DFT results

According to r2SCAN, Sr2CoScAsO3 (space group P4/nmm) (remark: the magnetic order is undecided) has a largest atomic moment of 0.65 μB, a magnetisation of 0.05 T, a size of the spin polarisation at Fermi level of 35 % and a lead of parallel spins over the best other order of 0.0 meV per magnetic atom.
According to r2SCAN, orthorhombic Ta$_{3}$O$_{2}$ (space group Aem2) (remark: without scattering by electrons; metallic, and in good metals electrons carry most of the heat; the lattice part leaves out scattering by electrons, so may be too high) has a lattice thermal conductivity along a at 300 K by the Boltzmann equation in r2SCAN of 9.23 W/(m K), a lattice thermal conductivity along b at 300 K by the Boltzmann equation in r2SCAN of 7.83 W/(m K), a lattice thermal conductivity along c at 300 K by the Boltzmann equation in r2SCAN of 13.66 W/(m K), a mean lattice thermal conductivity with one isotope of each element at 300 K by the Boltzmann equation in r2SCAN of 10.24 W/(m K) and a lattice thermal conductivity in its best direction at 300 K by the Boltzmann equation in r2SCAN of 13.66 W/(m K).
At the r2SCAN+rVV10 level, monoclinic Ag$_{2}$Ba$_{2}$Te$_{3}$ (space group C2/m) shows a lattice thermal conductivity along a at 300 K by the Boltzmann equation in r2SCAN of 0.49 W/(m K), a lattice thermal conductivity along b at 300 K by the Boltzmann equation in r2SCAN of 0.56 W/(m K), a lattice thermal conductivity along c at 300 K by the Boltzmann equation in r2SCAN of 0.50 W/(m K), a free path beyond which half of the heat is carried at 300 K by the Boltzmann equation in r2SCAN of 20.3 nm, a mean lattice thermal conductivity with one isotope of each element at 300 K by the Boltzmann equation in r2SCAN of 0.51 W/(m K) and a share of the heat-carrying phonons' scattering that is by four-phonon collisions at 300 K by the Boltzmann equation in r2SCAN of 23.3 %.
According to r2SCAN, monoclinic InPd$_{2}$As (space group P2$_{1}$/c) has a formation energy of -0.48 eV/atom.
At the r2SCAN+rVV10 with independent particles and HSE06's gap level, tetragonal ZnCdGe$_{2}$P$_{4}$ (space group I-4) (gap: HSE06, wavelength: 589, thickness: 500) shows a spread of the onset of absorption between polarisations of 0.07 eV, an absorption coefficient at 589 nm of 1.65 per μm, a limiting solar efficiency of a film 500 nm thick of 19.5 % and an electronic permittivity by independent particles of 10.00.
According to r2SCAN+rVV10, Dy3Cd8 (space group R-3m) has a volume of 22.9 Å³/atom.
At the r2SCAN level, the (10-10) facet of trigonal AuNiGe$_{2}$ (space group P-3m1) (no spin) shows a surface energy of 0.98 J/m2.
According to r2SCAN+rVV10, monoclinic Zn$_{2}$Ca$_{3}$Li$_{2}$P$_{4}$ (space group C2/m) has a density of 2.99 g/cm³, an energy above competing phases of 62 meV/atom and a cohesive energy of 3.47 eV/atom.